Calculated properties

Calculations on Pb on the Mg site in Pt<sub>2</sub>WMg [P4/mmm] (site fraction 1/8) with r2SCAN-L yield an electronic DOS in a window of about ±0.4 eV centered on the Fermi energy of 0.527 states/eV per atom. Calculations on a neutral vacant Ti site (next to 12 Ti) in AlTi<sub>7</sub> [Fm-3m] (32-atom host supercell) with HSE06 yield an electronic DOS in a window of about ±0.4 eV centered on the Fermi energy of 0.951 states/eV per atom.